First-principles data

Q: What does PET-OMat-S (machine-learned potential) give for Os substituting for Ru in CeRuSi3 (I4mm) (1 in 5)?
A: The substitutional energy is 0.27 eV.

Task: estimate the PBEsol+D3(BJ) result for Ba replacing Cs (site 2 of 2) in trigonal As2Cl9Cs3 (P-3m1) (1 in 6) (remark: doubtful: it includes the strain energy of another functional's geometry).
Answer: substitutional energy -0.26 eV

Task: estimate the r²SCAN result for Si substituting for Ga (site 5 of 5) in ScGa5Al2N8 (Cm) (1 in 10).
Answer: substitutional energy 0.84 eV

Task: estimate the HSE06 result for Zn substituting for Ag in BaAgTeF (P4/nmm) (1 in 8) (remark: doubtful: it includes the strain energy of another functional's geometry).
Answer: substitutional energy 1.40 eV

Task: estimate the MACE-MPA-0 (machine-learned potential) result for Bi replacing Hg in rhombohedral HgO2Sr (R-3m) (1 in 7).
Answer: substitutional energy -0.07 eV

Q: What does MS0 give for Ta replacing Sc in cubic Mn4ScTi (F-43m) (1 in 4) (remark: doubtful: it includes the strain energy of another functional's geometry)?
A: The substitutional energy is -0.37 eV.

Q: What does PBEsol+D3 give for P replacing Se (10-fold site) in monoclinic Bi2O2Se3Sr2 (C2/m) (1 in 9) (remark: doubtful: it includes the strain energy of another functional's geometry)?
A: The substitutional energy is 2.01 eV.

Q: What does r2SCAN+D3(BJ) give for Ta substituting for Ti in TiSnSe4 (P-3m1) (1 in 6)?
A: The substitutional energy is 1.16 eV.

Task: estimate the r²SCAN result for Sn substituting for Ge in A15 V3Ge (Pm-3n) (1 in 8).
Answer: substitutional energy 1.20 eV

Task: estimate the BLYP result for Zr replacing Mo (site 1 of 2) in hexagonal MoN (P6_3/mmc) (1 in 36) (remark: doubtful: it includes the strain energy of another functional's geometry).
Answer: substitutional energy -2.42 eV

Q: What does r²SCAN give for Sb replacing As in a sheet of AsP (1 in 16)?
A: The substitutional energy is 0.23 eV.

Q: What does r²SCAN give for Au substituting for Ru (next to 8 Al, 2 Co, 1 Ni and 3 Ru) in Ru3CoNi2Al6 (Amm2) (1 in 6)?
A: The substitutional energy is 0.86 eV.

Q: What does r2SCAN+D4 give for Te replacing Se (next to 4 Ca) in orthorhombic BaCa2MgSe4 (Cmcm) (1 in 16) (remark: doubtful: it includes the strain energy of another functional's geometry)?
A: The substitutional energy is 0.68 eV.

Q: What does r²SCAN give for O replacing C in 211 MAX phase AlCTi2 (1 in 8)?
A: The substitutional energy is -3.52 eV.

Q: What does MACE-MPA-0 (machine-learned potential) give for Cs substituting for Ba (14-fold site) in Ba3Ag2 (R-3) (1 in 18)?
A: The substitutional energy is 0.76 eV.

Q: What does r2SCAN-L give for Pd replacing Co in orthorhombic AlCoLa (Pbcm) (1 in 8) (remark: doubtful: it includes the strain energy of another functional's geometry)?
A: The substitutional energy is -1.22 eV.

Q: What does PBEsol give for Si replacing Al in monoclinic AlH6IO4 (C2/c) (1 in 4)?
A: The substitutional energy is 4.11 eV.

Q: What does MACE-MPA-0 (machine-learned potential) give for P substituting for N (5-fold site) in K2BC3N3 (Fdd2) (1 in 12) (remark: doubtful: it relaxed to a cell whose proportions differ from the given one's by over 8%)?
A: The substitutional energy is 1.71 eV.

Q: What does HSE06 give for Ta replacing Nb (6-fold site) in triclinic NbO5Se (P1) (1 in 4)?
A: The substitutional energy is -0.66 eV.

Q: What does OFR2 give for Bi replacing Sn (8-fold site) in hexagonal Hf5Sn4 (P6_3/mcm) (1 in 16) (remark: doubtful: it includes the strain energy of another functional's geometry)?
A: The substitutional energy is 0.64 eV.

Q: What does r2SCAN+rVV10 give for P replacing Se in tetragonal Ag2Bi2O2SSe (P4mm) (1 in 4) (remark: doubtful: it includes the strain energy of another functional's geometry)?
A: The substitutional energy is 1.88 eV.

Q: What does r2SCAN+SOC give for Lu replacing Y in hexagonal Ni2YZn3 (P6/mmm) (1 in 6)?
A: The substitutional energy is 0.10 eV.

Q: What does r2SCAN+D3(BJ)-ATM+SOC give for Hg replacing In (site 1 of 2) in triclinic Cu2In2S5Zn (P1) (1 in 8)?
A: The substitutional energy is 1.52 eV.

Task: estimate the LDA result for Y replacing Mg (12-fold site) in orthorhombic B7Mg (Imma) (1 in 4) (remark: doubtful: it includes the strain energy of another functional's geometry).
Answer: substitutional energy 0.90 eV